- monoclinic indium aluminum nitride InAl<sub>7</sub>N<sub>8</sub> (Cm), hydrogen replacing nitrogen, an ordered alloy, on the 4b site with 3 Al + 1 In neighbours at a mean 1.92 Å: r²SCAN with HSE06 band edges (remark: such peaks were too low in GaN) emission peak if radiative (hole capture at charge 0) 1.56 eV
- biaxially strained (−1.5%) clean Ge(001)-(2×1), reaction SiHCl3(g) → SiHCl2* + Cl* (dissociative adsorption; the two halves go to the two atoms of one dimer) at whichever two nearby dimer atoms give the lowest path (bare Ge and bare Ge), 2.48 nm² cell: RPBE//r²SCAN+rVV10 (remark: r2SCAN+rVV10 missed its lab check on barriers) activation barrier (from the adsorbed state) 0.55 eV, transition-state energy (relative to the separated reactants) 0.72 eV, reverse barrier 1.33 eV, overall barrier (largest rise from any state to a later one) 0.72 eV
- the reactant complex of the gas-phase oxidative addition RhCl(CO)2 + CH4 → RhH(CH3)Cl(CO)2, singlet: PW6B95-D3(BJ)//ωB97X-D3(BJ) (remark: not checked against measurements) enthalpy at 298 K relative to the separated reactants -36.2 kJ/mol
- amorphous In-Ga oxide (In:Ga = 3:1), In atom (neighbours O at 2.09, 2.17, 2.18, 2.22, 2.23 and 2.30 Å; nearest metal In at 3.22 Å; 7.03 Å from the defect) at an O vacancy holding one H (charge 0; as H on metal; the missing O was bonded to 2 In and 2 Ga; nearest metals Ga at 2.0 Å, In at 2.3 Å, Ga at 2.4 Å, In at 2.4 Å and Ga at 3.4 Å): HSE06 on r²SCAN geometries (remark: a learned potential made the glass; it may ionize in a larger cell; this form is never the stable one in HSE06) net s spin on the atom (in its PAW sphere) 0.002 electrons, net p spin on the atom (in its PAW sphere) 0.000 electrons, net d spin on the atom (in its PAW sphere) 0.000 electrons
- 3C-SiC (F-43m), interstitial H, 3C polytype, charge 0, spin 1/2, about Cs symmetry, nucleus: C with 4 Si at 1.89 Å, 5.11 Å from the atom with the most spin: DFT-HSE06 (remark: this charge is never the stable one; the cell is far too small for this state) isotropic ¹³C hyperfine coupling a 20.0 MHz, axial ¹³C hyperfine coupling b (A∥ = a + 2b) 0.06 MHz, net spin on the atom (in its Voronoi cell) 0.003 electrons, net s spin on the atom (in its PAW sphere) 0.003 electrons
- gas-phase ion-pair formation e⁻ + Sn(OH)(acac) → Sn(acac)⁺ + OH⁻ + e⁻, acac: acetylacetonato: B2GP-PLYP-D3(BJ)//ωB97X-D3(BJ) (remark: not checked against measurements) thermochemical threshold energy at 0 K 7.88 eV
- HfCl4 adsorbed on bare NiAl(110), coverage 1.08 per nm², intact: r²SCAN+rVV10 shortest bond from adsorbate Cl to surface Al 2.58 Å, shortest bond from adsorbate Hf to surface Ni 2.39 Å, largest change in Hf-Cl bond length on adsorption 0.155 Å
- orthorhombic Sc<sub>4</sub>NCl<sub>6</sub> (Pbam), r2SCAN structure, axes c < a < b: r²SCAN + Boltzmann transport with a constant mean free path (remark: this method missed its lab check; so anisotropic that a polycrystal's value can lie far from the mean; numerically unsure, as it hardly conducts in one direction) apparent carrier density from the size of the mean Hall coefficient at 295 K 0.315 ×10²² cm⁻³
- defect complex of an O vacancy and 2 N substituted for 2 adjoining O in the vicinity of the a-SiO<sub>2</sub>–a-InGaZnO<sub>4</sub> interface (structural model 2), 6.6 Å into the amorphous InGaZnO4 from interface 1: DFT-HSE06 (remark: one site in one model; the glass itself may hold the carrier; the defect moves or rebonds away from this site; includes a wider rearrangement of the stack; an unsure charge correction; this method missed its lab check) transition level above valence band of amorphous InGaZnO4 (+4/+3) 2.00 eV, transition level above valence band of amorphous InGaZnO4 (+4/+2) 2.01 eV
- the gas-phase reaction SiCl(CH3)3 + Si(O)(OSiH3)3 → SiCl(CH2)(CH3)2 + Si(OH)(OSiH3)3, second reactant: a molecular model of a non-bridging oxygen, which is an Si-O radical; surface modeled: silica: PW6B95-D3(BJ)//ωB97X-D3(BJ) (remark: not checked against measurements) activation enthalpy at 298 K (from separated reactants, doublet path) -28.8 kJ/mol
- Si<sub>3</sub>N<sub>4</sub> (amorphous), one Kr atom, at one cell's bottleneck, in a ring of 5 Si and 5 N atoms, centred 1.85 Å from the nearest atom of the undisturbed glass, closest contact Kr to Si 2.23 Å: rev-vdW-DF2 on r²SCAN+rVV10 geometries (remark: not checked against measurements; a learned potential made the glass; bonds of the glass change; a lower path may be missing) barrier to permeation (highest point of the easiest path through the glass, relative to the free gas) 10.33 eV, barrier to diffusion (highest point of the easiest path through the glass, relative to the lowest site) 6.83 eV
- hydroxyl-terminated α-Al<sub>2</sub>O<sub>3</sub>(0001), 15.3 bridging OH per nm², reaction O-MoF5* + H2O → O-MoF4(OH)* + HF (co-reactant's ligand exchange; following O-H* + MoF6 → O-MoF5* + HF; the grafted Mo is bonded to one O of the surface), 1.37 nm² cell: r²SCAN+rVV10 (remark: the saddle may be that of another motion) zero-point correction to the activation barrier (from the adsorbed state) 0.03 eV, zero-point correction to the transition-state energy (relative to the separated reactants) 0.12 eV
- O interstitial near the amorphous Al<sub>2</sub>O<sub>3</sub>/amorphous InGaZn<sub>4</sub>O<sub>7</sub> interface, 2.3 Å into the amorphous Al2O3 from interface 2, bonded to 3 Al at charge 0, bonded to 3 Al at charge -2, Fermi level at the VBM of amorphous InGaZn4O7, against O2 molecules: HISS (remark: one site in one model; the defect moves or rebonds away from this site; not converged with the cell's size; not checked against measurements) formation energy (charge -1) 3.10 eV, formation energy (charge -2) 5.02 eV
- aqueous cleavage of the Si-O bond of Si(OH)2-O in the ring Si(OH)2O(SiH2O)4 (a cluster model of SiO2) by HF, 3 further explicit waters, etchant at 1 mol/L, associative path: ωB97M-V/C-PCM//B3LYP-D4 (remark: this method missed its lab check; the change with temperature is unreliable) log10 of the Eyring rate per bond in s⁻¹ (80 °C, 1 mol/L of etchant) 3.1
- dissociative electron attachment to gas-phase NiCl<sub>2</sub>(THF) yielding Cl⁻ and NiCl(THF), thf: tetrahydrofuran: B2GP-PLYP-D3(BJ)//ωB97X-D3(BJ) (remark: not checked against measurements) thermochemical threshold energy at 0 K -0.67 eV
- isolated neutral Kr–Bi diatomic system, lowest electronic state found, relative to the separate atoms: scalar-relativistic Hartree-Fock (remark: not checked against measurements) interaction energy (0.8 Å apart) 708.2 eV, interaction energy (0.9 Å apart) 443.0 eV, interaction energy (1 Å apart) 285.1 eV
- Si(100)-(2×1) passivated with one H per dimer atom (two per dimer), etch step (*Ge)(*Si)(*SiH)SiF + HF(g) + H2O(g) → (*Ge)(*SiH)SiF2 + *SiH + H2O(g) (HF breaking the Si-Si back bond, with H2O as the proton's relay; Ge in place of one of the site's Si neighbours), 1.18 nm² cell: RPBE//r²SCAN+rVV10 (remark: not checked against measurements) co-adsorption energy of both molecules before reaction (negative if bound) -0.27 eV, reaction energy (from the separated reactants to the separated products) -0.38 eV, reaction energy (from the separated reactants to the adsorbed products, before desorption) -0.27 eV, desorption energy of the gaseous product -0.11 eV
- H<sub>2</sub>Se adsorbate on the (101) surface of α-cristobalite SiO<sub>2</sub> bearing 2.4 Me3SiO– and 2.4 OH groups per nm², coverage 0.61 per nm², intact: rev-vdW-DF2//r²SCAN+rVV10 (remark: not checked against measurements; one of several forms of this termination) adsorption energy (negative if bound) -0.39 eV
- a-TiO<sub>2</sub> (4.1 OH/nm²), reaction O-H* + Hf(MeCp)2Me(OMe) → O-Hf(MeCp)2Me* + MeOH (Hf(MeCp)2Me(OMe) = methoxo(methyl)bis(methylcyclopentadienyl)hafnium), 1.46 nm² cell: rev-vdW-DF2//r²SCAN+rVV10 (remark: not checked against measurements; one patch of a glass that a learned potential made) reaction energy (from the separated reactants to the adsorbed products) -1.22 eV, reaction energy (from the separated reactants to the separated products) -1.00 eV, desorption energy of the gaseous product 0.22 eV
- bare Mo(110) slab, N atom (bonded to 2 C and Ta; one of 2 alike) of intact adsorbed Ta(NMe2)5, coverage 0.89 per nm²: RPBE ΔSCF on r²SCAN+rVV10 geometries (remark: its lab check passed, but had no case like this; partly dissociated, with a bond stretched by over 18%; at best metastable, as a reacted form is lower; the hole is probably overscreened in this small cell; a charge-transfer final state, so the main line may lie higher) core-level N 1s binding energy (from the Fermi level, calibrated to one measured line) 397.99 eV
- the gas-phase dissociative ionization e⁻ + Ga(NCO) → Ga⁺ + NCO + 2 e⁻: r²SCAN-D4//ωB97X-D3(BJ) (remark: not checked against measurements) thermochemical threshold energy at 0 K 10.74 eV
- amorphous In2O3, In atom (bonded to 6 O at 2.11 to 2.29 Å), defect-free, quenched sample 1: HSE06 on r²SCAN geometries (remark: such values missed their lab check, which had only other elements; a learned potential made the glass; the sign means little, as η is near 1) quadrupole coupling C_Q of ¹¹⁵In -142 MHz
- isolated neutral Mn–Sb diatomic system, lowest electronic state found, spin-unrestricted: scalar-relativistic LDA (remark: unlike r2SCAN's) net number of unpaired spins (0.3 Å apart) 2, net number of unpaired spins (0.6 Å apart) 0.00, net number of unpaired spins (1.2 Å apart) 0.00, net number of unpaired spins (1.3 Å apart) 0.00, net number of unpaired spins (1.4 Å apart) 2, net number of unpaired spins (1.5 Å apart) 2
- dissociative ionization of gaseous YCl<sub>3</sub>(AsH<sub>3</sub>) by electron impact to give YCl<sub>3</sub> + AsH<sub>3</sub>⁺ + 2 e⁻: CCSD(T)//ωB97X-D3(BJ) (remark: not checked against measurements) thermochemical threshold energy at 0 K 10.43 eV
- the aqueous cleavage of the Si-Ge bond of SiH(GeH3)(OH)-GeH3 (a cluster model of SiGe) by HF2⁻, 3 further explicit waters, etchant at 1 mol/L, associative path: ωB97M-V/C-PCM//B3LYP-D4 (remark: this method missed its lab check; a lower path may exist; ωB97M-V's barriers for Ge and SiGe are far above those from measured etch rates) Gibbs energy barrier at 25 °C (largest rise from the reactants or any minimum reached first) 52.0 kJ/mol, log10 of the Eyring rate per bond in s⁻¹ (25 °C, 1 mol/L of etchant) 3.7
- a free-standing (112) film of 5 cation layers cut from tetragonal (P42/nmc) HfO2, indexed on a 3.6 × 3.6 × 5.2 Å cell, bare, held to its symmetry: r²SCAN+rVV10 (remark: not checked against measurements; keeps its phase only while its symmetry is held; the k-mesh can miss a band edge) ionisation energy (mean of both faces) 5.48 eV, electron affinity (mean of both faces) 1.60 eV, calculated band gap (counting any surface states) 3.88 eV
- Si0.5Ge0.5(100)-(2×1), with one H on each dimer atom, Cl atom (bonded to Al; one of 3 alike) of intact adsorbed AlCl3, coverage 0.82 per nm²: r²SCAN+rVV10 (remark: one random arrangement of the alloy) bond length Cl-Al 2.10 Å, height above the adsorbate-free surface's top heavy atom 3.0 Å
- Co at the coincidence interface of Mo(110) with β-Si3N4(0001), substituting on the most compressed Mo site, one solute atom per 1.05 nm², matched at 15:2 surface cells, rotated by 19.5°, Si3N4 strained by 3.6% and 1.5%: DFT-r2SCAN (remark: not checked against measurements; an idealized interface, with no sites tried inside the Si3N4) segregation energy from a substitutional site in bulk Mo (negative if bound) 0.33 eV
- 1L-NbOI<sub>2</sub> (NbOI<sub>2</sub>-type), at -4% biaxial strain, relaxed from a polar start: r²SCAN+rVV10 (remark: this method missed its lab check; it has no polar well) polar displacement of the metals along the metal-oxygen chain axis 0.000 Å
- hexagonal Ru (ruthenium) (P6<sub>3</sub>/mmc), F interstitial at the (0001) I1 stacking fault: DFT-r2SCAN (remark: not checked against measurements) segregation energy (on the lowest site in the fault, negative if bound) -1.392 eV
- gaseous CH2tBu, name: neopentyl radical: binary-encounter-Bethe (BEB) theory on Hartree-Fock orbitals with an ωB97M-V threshold (remark: not checked against measurements) electron-impact ionization rate coefficient (Maxwellian electrons, kT = 2 eV) 3e-16 m³/s, electron-impact ionization rate coefficient (Maxwellian electrons, kT = 3 eV) 2.3e-15 m³/s, electron-impact ionization rate coefficient (Maxwellian electrons, kT = 5 eV) 1.5e-14 m³/s, electron-impact ionization rate coefficient (Maxwellian electrons, kT = 10 eV) 8.5e-14 m³/s
- gas-phase reaction SiMe3(NEt2) + HF → SiMe2F(NEt2) + CH4: transition-state theory on r²SCAN-D4//PBE0-D3(BJ) (remark: not checked against measurements; the barrier from the reactants' complex may be much higher) log10 of the rate per molecule in s⁻¹ under 100 Pa of the co-reactant (200 °C) -10.8, log10 of the rate per molecule in s⁻¹ under 100 Pa of the co-reactant (300 °C) -8.6, log10 of the rate per molecule in s⁻¹ under 100 Pa of the co-reactant (400 °C) -7.0